DFT results

Crystal & Space group & Case & Method & Remark & Result \\
\hline
polar orthorhombic (Pca21) Hf0.5Zr0.5O2 & - & (001) film at -1% biaxial strain, one quasi-random Hf16Zr16O64 cell, uniform polarization reversal through the tetragonal structure & LDA & the same calculation in r2SCAN+rVV10 missed its lab check; real films switch at far lower fields & intrinsic E$_{c}$ from the steepest slope of the path (forward) 14.9 MV/cm; ideal coercive field from the steepest point of the switching energy profile, backward 14.8 MV/cm \\
tantalum disilicide & #180 & substitutional C on the Si site at a stacking fault on the (0001) plane, with a shift of 1/6[2-1-10] & PBEsol on r2SCAN geometries & not checked against measurements & segregation energy at the site closest to the fault plane (negative = bound) -0.132 eV; ΔE$_{seg}$ (most favorable site near the fault, negative = segregation favored) -0.586 eV \\
oxygen vacancy in amorphous InGaZnO$_{4}$ & - & mean over 3 sites with 1 In + 2 Ga + 1 Zn around the O site & HSE & a learned potential made the glass; not checked against measurements & lowest one-hop vacancy diffusion barrier, q = +2 0.68 eV \\
monoclinic gallia & - & $\mathrm{Si_{Ga}}$, charge +1, at a 4-fold site of Ga, Cs symmetry, local vibrational mode: the 3rd highest of 4 & r²SCAN & its lab check passed, but had no case like this; may lie within the host's longitudinal optical band & harm. freq. 855 cm^-1; harmonic frequency with the defect's ²⁸Si replaced by ³⁰Si 847 cm^-1 \\
beta-trisilicon tetranitride & #176 & $\mathrm{Mg_{Si}}$ & DD-RSH-CAM & - & d$_{min}$(Mg–N), q = 0 1.91 Å; off-center distance of the Mg dopant, charge state 0 0.12 Å; d$_{min}$(Mg–N), q = -1 1.92 Å; off-center distance of the Mg dopant, charge state -1 0.10 Å; d$_{min}$(Mg–N), q = -2 1.94 Å; off-center distance of the Mg dopant, charge state -2 0.07 Å \\
monoclinic HfO$_{2}$, space group P21/c, doped with barium (6.25% of cation sites) and containing 3.12% compensating oxygen vacancies & - & clamped to the polar phase's (001) plane at 0% biaxial strain, in its own lowest orientation, one quasi-random Hf30Ba2O62 cell & r2SCAN+rVV10 & not checked against measurements & average low-frequency dielectric constant at constant strain 18.5; static ε$_{zz}$ at fixed strain, z along the film normal, the long axis along z and the twofold axis normal to z 15.7; mean optical dielectric constant 4.54; smallest principal component of the clamped static dielectric tensor 15.3; middle eigenvalue of the static dielectric tensor at fixed strain 19.9; highest principal static k value at fixed strain 20.3 \\
atomic O adsorbed on hydroxylated monoclinic HfO2(-111), with 2.3 terminal OH and 2.3 bridging OH per nm² & - & coverage 0.76 per nm² & ωB97M-V//r2SCAN+rVV10 & not checked against measurements & E$_{slab}$+ads − E$_{slab}$ − E$_{ads}$,free -2.41 eV; adsorption energy relative to ½ O$_{2}$ 0.27 eV \\
low quartz (silicon(IV) oxide) & - & $\mathrm{C_{Si}}$–$\mathrm{Ge_{Si}}$ center, charge +1, C1 symmetry & r²SCAN & - & average distance between the defect C atom and 3 neighboring O atoms 1.282 Å; net μ$_{spin}$ 1 Bohr magnetons \\
hydrogen adatom on hydrogen-precovered ruthenium (0001) (10.1 × 10¹⁴ preadsorbed atoms/cm²) & - & 1.59 nm² cell & rev-vdW-DF2 & the search may have missed a lower arrangement of the layer & shortest H–Ru bond length between adsorbate and surface 1.86 Å \\
gaseous IrOCl⁻ & - & doublet, anion of: chlorooxoiridium & r2SCAN-D4//ωB97X-D3(BJ) & a ground state's spin is unsure & electronic energy of the quartet relative to the doublet 0.10 eV \\
α-aluminium oxide & - & $\mathrm{C_{i}}$, net spin 1 μB at charge +1 and 0 μB at charge 0, in a metastable form at charge 0 & HSE06 + one-dimensional multiphonon theory & one charge is never the lowest (negative U); one vibration describes it poorly; depends on where the coupling is taken; such values missed their lab check badly, and real capture can be far faster & direct multiphonon hole capture cross-section at 300 K, charge state 0 4.3e-23 cm²; direct multiphonon hole capture cross-section at 150 K, charge state 0 4.1e-23 cm²; direct multiphonon hole capture cross-section at 450 K, charge state 0 8.8e-23 cm²; hole capture coefficient C$_{p}$ at 300 K by direct multiphonon capture, initial charge state 0 3.4e-16 cm³/s; thermal activation energy of σ$_{p}$ near 300 K, hole capture by the defect in charge state 0 0.02 eV \\
amorphous Ta2O5 with 4.7 OH per nm² & - & reaction O-[C5H13O2Si]* + HfCl4 → O-HfCl3* + [C5H13O2Si]Cl at a full inhibitor layer of trimethoxy(propyl)silane (bound by Si(nPr)(OMe)3 + H* → SiC5H13O2* + CH4O; 1.6 per nm²), 1.27 nm² cell, gas at 10 Pa & transition-state theory on ωB97M-V//r2SCAN+rVV10 & not checked against measurements; one patch of a glass that a learned potential made; the slab has a lower form; with estimated vibrations & base-10 logarithm of the unimolecular rate constant from the adsorbed state in s⁻¹ at 250 °C -4.1 \\
(3-dimethylaminopropyl)dimethylindium adsorbed on fluorinated bixbyite In2O3(111), with 10.1 F per nm² & - & coverage 0.56 per nm², intact & rev-vdW-DF2//r2SCAN+rVV10 & not checked against measurements; partly dissociated, with a bond stretched by over 18%; one of several forms of this termination; a bond of the surface opens & E$_{slab}$+ads − E$_{slab}$ − E$_{ads}$,free -2.17 eV \\
transformation of Si(OH)$_{3}$(OB(OH)$_{2}$) into S(O)$_{2}$(OH)(OB(OH)$_{2}$) by aqueous H$_{2}$SO$_{4}$ with Si(OH)$_{4}$ as the by-product & - & undissociated molecules at 1 mol/L in pure water, no explicit solvent & DLPNO-CCSD(T)/CBS//B3LYP-D4 plus ωB97M-V/SMD solvation & checked against only a few measurements & Gibbs free energy change for the reaction at 25 °C 12.7 kJ mol⁻¹ \\
wurtzite AlN with Zn on 4.17% of the cation sites and Ti on 4.17% of the cation sites & - & stress-free, one quasi-random Al44Zn2Ti2N48 cell, lowest unconstrained path found for polarization reversal in 48 formula units & HSE06 on r2SCAN+rVV10 geometries & - & theoretical band-gap energy (at the transition state) 4.0 eV \\
bare Cu(100) & - & ordered monolayer of the carboxylic acid C7H6O2 (R-COOH → RCOO* + ½ H2, R = phenyl), 3.94 molecules per nm², 2 per cell & optB88-vdW on rev-vdW-DF2 geometries & this kind of calculation missed its lab check; such changes were mostly too negative; noisy by about 0.05 eV & coating-induced work function change -1.07 eV \\
SiH3(NMe2) adsorbed on a free sheet of graphene & - & coverage 0.77 per nm², intact & r2SCAN+rVV10 & - & energy cost of deforming the surface to its adsorbed geometry 0.00 eV; adsorbate distortion energy 0.00 eV; adsorbate-surface interaction energy E$_{int}$ at the adsorbed geometry -0.46 eV; nonlocal correlation contribution to the adsorption energy (dispersion) -0.29 eV \\
initial complex formed between Pt(CH$_{3}$)$_{2}$ and SiH$_{2}$Cl$_{2}$ in the gas phase before the oxidative-addition step that yields PtH(SiHCl$_{2}$)(CH$_{3}$)$_{2}$ & - & singlet & PW6B95-D3(BJ)//ωB97X-D3(BJ) & not checked against measurements & H(298 K) − ΣH(free reactants, 298 K) -75.6 kJ mol⁻¹ \\
a regular In-O bond near the interface of amorphous Al2O3 on amorphous InGaZnO4 & - & 3.3 Å into the amorphous InGaZnO4 from interface 2, total charge 0, reaction: In-O + H2 → In-H + H-O & HISS & one path at one site in one model; may include a change elsewhere in the stack; the products have a lower arrangement; not checked against measurements & E$_{FS}$ relative to neutral site + H$_{2}$(g) 1.02 eV \\
polar orthorhombic (Pca21) ZrO2 with Y on 12.5% of the cation sites and compensating vacancies on 3.12% of the O sites, with the dopants clustered on neighbouring sites & - & stress-free, Zr28Y4O62 cell, single domain, axis 1 the long one and 3 along the polarization as counted from fluorite & r²SCAN & not checked against measurements; the polar phase is strongly distorted & elastic constant C$_{44}$ 68 GPa; elastic constant C$_{55}$ 58 GPa; elastic constant C$_{66}$ 86 GPa \\
clean W(110) & - & reaction RuCpEt(CO)2 → C9H9O2Ru* + H* (by C-H scission; RuCpEt(CO)2 = dicarbonyl(cyclopentadienyl)(ethyl)ruthenium), 1.13 nm² cell & RPBE//r2SCAN+rVV10 & not checked against measurements & E(adsorbed products) − E(separated reactants), with the surface annealed -1.95 eV \\
amorphous In-Ga-Zn oxide (In:Ga:Zn = 1:4:1) & - & Ga atom (bonded to 4 O at 1.81 to 1.85 Å), defect-free, quenched sample 2 & LAK on r2SCAN geometries & such values missed their lab check; a learned potential made the glass & ⁷¹Ga C_Q 14.9 MHz \\
Mo(PF)F adsorbed on Mo(110) & - & - & rev-vdW-DF2 & - & Bader net charge Q$_{ads}$ -0.98 e; adsorption-induced work function change at a coverage of one adsorbate per 1.12 nm² 0.14 eV; wavenumber of the stiffest harmonic adsorbate mode 693 cm^-1 \\
CoCp(CO)2 adsorbed on bare monoclinic ZrO2(-111) & - & coverage 0.75 per nm², intact & r2SCAN+rVV10 & - & energy cost of deforming the surface to its adsorbed geometry 1.77 eV; adsorbate distortion energy 2.13 eV; adsorbate-surface interaction energy E$_{int}$ at the adsorbed geometry -5.43 eV; nonlocal correlation contribution to the adsorption energy (dispersion) -0.64 eV \\